Simulation summary

rhombohedral Sc$_2$HgSe$_2$Te$_2$ (space group R3m); PBE+D3(BJ); ΔE$_f$ -0.8 eV/atom
orthorhombic AuIn$_4$ intermetallic (space group Ccce), under +1.5% shear between [001] and [010]; PW91; electronic density of states near the Fermi level (within about 0.2 eV) 0.389 states/eV per atom
tetragonal MgLu$_2$O$_4$ (magnesium lutetium oxide) (space group I4/mmm), pressure: 4.5 GPa; LDA; computed VBM–CBM gap 3.4 eV
rhombohedral Ru$_3$WO$_8$ (ruthenium tungsten oxide) (space group R$\bar{3}$), +2.4% (0001) biaxial strain; PBEsol (remark: doubtful); strain energy 15.03 meV/atom